DFT results

amorphous C:H (50 at.% H, mass density 1.605 g cm⁻³) was studied in r2SCAN+rVV10 (remark: a learned potential made the glass), where its harmonic heat capacity at 500 K equals 1.87 J/(g K) and its harmonic heat capacity at 600 K equals 2.15 J/(g K).
amorphous Hf-Si-Sc-O (cation ratio Hf:Si:Sc = 56:29:15) was studied in r2SCAN+rVV10 (remark: a learned potential made the glass), where its harmonic heat capacity at 100 K equals 0.142 J/(g K), its harmonic heat capacity at 150 K equals 0.215 J/(g K), its harmonic heat capacity at 200 K equals 0.273 J/(g K), its harmonic heat capacity at 250 K equals 0.319 J/(g K), its harmonic heat capacity at room temperature equals 0.354 J/(g K) and its harmonic heat capacity at 400 K equals 0.401 J/(g K).
nickel-molybdenum-boron glass (50 at.% Ni, 17 at.% Mo and 33 at.% B) was studied in r²SCAN (remark: a learned potential made the glass), where its harmonic heat capacity at 500 K equals 0.468 J/(g K) and its harmonic heat capacity at 600 K equals 0.479 J/(g K).
cobalt-zirconium-boron glass (62 at.% Co, 16 at.% Zr and 22 at.% B) was studied in r²SCAN (remark: a learned potential made the glass), where its harmonic heat capacity at 500 K equals 0.439 J/(g K) and its harmonic heat capacity at 600 K equals 0.447 J/(g K).
amorphous Si₀.₈₆₃N₀.₁₃₈:H (20 at.% H, mass density 2.355 g cm⁻³) was studied in r2SCAN+rVV10 (remark: a learned potential made the glass), where its harmonic heat capacity at 500 K equals 0.959 J/(g K) and its harmonic heat capacity at 600 K equals 1.00 J/(g K).
amorphous Si₀.₁₇₉C₀.₈₂₁:H (33 at.% H, mass density 2.372 g cm⁻³) was studied in r2SCAN+rVV10 (remark: a learned potential made the glass; the glass is under strong stress), where its harmonic heat capacity at 100 K equals 0.190 J/(g K), its harmonic heat capacity at 150 K equals 0.359 J/(g K), its harmonic heat capacity at 200 K equals 0.530 J/(g K), its harmonic heat capacity at 250 K equals 0.697 J/(g K), its harmonic heat capacity at room temperature equals 0.856 J/(g K) and its harmonic heat capacity at 400 K equals 1.14 J/(g K).
amorphous (Ti₀.₇₃Hf₀.₂₇)O₂ was studied in r2SCAN+rVV10 (remark: a learned potential made the glass), where its harmonic heat capacity at 500 K equals 0.571 J/(g K) and its harmonic heat capacity at 600 K equals 0.592 J/(g K).
amorphous Sb52Sn12Te36 was studied in r2SCAN+rVV10 (remark: a learned potential made the glass), where its harmonic heat capacity at 500 K equals 0.201 J/(g K) and its harmonic heat capacity at 600 K equals 0.201 J/(g K).
Within r²SCAN, amorphous Fe56P18Si16Ta10 (remark: a learned potential made the glass) is found to have a harmonic heat capacity at 100 K of 0.203 J/(g K), a harmonic heat capacity at 150 K of 0.283 J/(g K), a harmonic heat capacity at 200 K of 0.330 J/(g K), a harmonic heat capacity at 250 K of 0.357 J/(g K), a harmonic heat capacity at room temperature of 0.374 J/(g K) and a harmonic heat capacity at 400 K of 0.393 J/(g K).
Within r2SCAN+rVV10, amorphous As50S50 (remark: a learned potential made the glass) is found to have a harmonic heat capacity at 100 K of 0.267 J/(g K), a harmonic heat capacity at 150 K of 0.341 J/(g K), a harmonic heat capacity at 200 K of 0.384 J/(g K), a harmonic heat capacity at 250 K of 0.409 J/(g K), a harmonic heat capacity at room temperature of 0.425 J/(g K) and a harmonic heat capacity at 400 K of 0.442 J/(g K).
amorphous Ta50Ti35Pb15 oxide was studied in r2SCAN+rVV10 (remark: a learned potential made the glass), where its harmonic heat capacity at 500 K equals 0.397 J/(g K) and its harmonic heat capacity at 600 K equals 0.411 J/(g K).
Within r2SCAN+rVV10, amorphous Al-Hf-La-O (cation ratio Al:Hf:La = 67:17:16) (remark: a learned potential made the glass) is found to have a harmonic heat capacity at 100 K of 0.171 J/(g K), a harmonic heat capacity at 150 K of 0.269 J/(g K), a harmonic heat capacity at 200 K of 0.351 J/(g K), a harmonic heat capacity at 250 K of 0.416 J/(g K), a harmonic heat capacity at room temperature of 0.467 J/(g K) and a harmonic heat capacity at 400 K of 0.536 J/(g K).
Within r2SCAN+rVV10, amorphous In-Hf-Sn-O (cation ratio In:Hf:Sn = 74:21:5) (remark: a learned potential made the glass) is found to have a harmonic heat capacity at 100 K of 0.152 J/(g K), a harmonic heat capacity at 150 K of 0.219 J/(g K), a harmonic heat capacity at 200 K of 0.271 J/(g K), a harmonic heat capacity at 250 K of 0.308 J/(g K), a harmonic heat capacity at room temperature of 0.335 J/(g K) and a harmonic heat capacity at 400 K of 0.368 J/(g K).
amorphous Al-Sr-Hf-O (cation ratio Al:Sr:Hf = 58:22:20) was studied in r2SCAN+rVV10 (remark: a learned potential made the glass), where its harmonic heat capacity at 100 K equals 0.184 J/(g K), its harmonic heat capacity at 150 K equals 0.279 J/(g K), its harmonic heat capacity at 200 K equals 0.357 J/(g K), its harmonic heat capacity at 250 K equals 0.418 J/(g K), its harmonic heat capacity at room temperature equals 0.466 J/(g K) and its harmonic heat capacity at 400 K equals 0.530 J/(g K).
amorphous La-Ti-Al-Hf-O (cation ratio La:Ti:Al:Hf = 59:28:8:5) was studied in r2SCAN+rVV10 (remark: a learned potential made the glass), where its harmonic heat capacity at 100 K equals 0.181 J/(g K), its harmonic heat capacity at 150 K equals 0.262 J/(g K), its harmonic heat capacity at 200 K equals 0.321 J/(g K), its harmonic heat capacity at 250 K equals 0.363 J/(g K), its harmonic heat capacity at room temperature equals 0.393 J/(g K) and its harmonic heat capacity at 400 K equals 0.431 J/(g K).
amorphous germanium-arsenic-tellurium-selenium (15 at.% Ge, 21 at.% As, 49 at.% Te and 15 at.% Se) was studied in r2SCAN+rVV10 (remark: a learned potential made the glass), where its harmonic heat capacity at 500 K equals 0.244 J/(g K) and its harmonic heat capacity at 600 K equals 0.245 J/(g K).